amorphous SiO2 surface model (OH coverage = 4.1 nm⁻²), band of the symmetric N-C stretch of CH3 bonded to N (mixed with the rock of CH3 bonded to N; Si-N stretch of N bonded to two C and Si; the higher in wavenumber of 2 such; one mode per cell) at the reacting site after the step O-H* + SiMe2(NMe2)2 → O-SiMe(NMe2)2* + CH4, 1.5 nm² per periodic cell
functional: r²SCAN+rVV10
remark: not checked against measurements; one small patch, and a learned potential made the glass; the product may have lower forms
IR intensity per cell with the field normal to the surface: 4.3 km/mol

(001) face of silicon (2×1 structure, rest of the surface covered with H), band of the Si-C stretch of CH3 bonded to Si (one mode per cell) at the reacting site after the step SiH3CH3(g) → SiH3* + CH3* (at the two atoms of one dimer (bare Si and bare Si)), 2.4 nm² per periodic cell
functional: r²SCAN+rVV10
remark: not checked against measurements; the product may have lower forms
IR intensity per cell with the field normal to the surface: 3.9 km/mol

hydroxylated monoclinic HfO2(-111), with 2.3 terminal OH and 2.3 bridging OH per nm², band of the O-H stretch of OH bonded to Hf (one mode per cell) at the reacting site before the step O-H* + SiMe3(NMe2) → O-SiMe3* + HNMe2, 1.3 nm² cell
functional: PBEsol
remark: not checked against measurements
IR intensity per cell with the field normal to the surface: 10 km/mol

amorphous InGaZnO4 surface model (OH coverage = 6.9 nm⁻²), band of the symmetric Mo-O stretch of O bonded to Ga and Mo (mixed with the Ga-O stretch of O bonded to Ga and Mo; one mode per cell) at the reacting site after the step O-H* + O-MoO2Cl* → (O)2MoO2* + HCl (earlier: MoO2Cl2 binds at O-H and loses Cl as HCl), 1.2 nm² per periodic cell
functional: PBEsol
remark: not checked against measurements; one small patch, and a learned potential made the glass; the product may have lower forms; rough, from few k-points
infrared band strength per cell, summed over the two in-plane axes: 930 km/mol